DFT results

InCu2BSe4 (I-4) | r2SCAN's bands fitted to HSE06's (with spin-orbit coupling) | band gap used in the calculation (HSE06 with spin-orbit coupling) 1.63 eV
rhombohedral GeSe (R3m), temperature: 300, bands: hse06, carriers: holes, doping: 19 | r2SCAN's bands fitted to HSE06's (with spin-orbit coupling) | band gap used in the calculation (HSE06 with spin-orbit coupling) 0.59 eV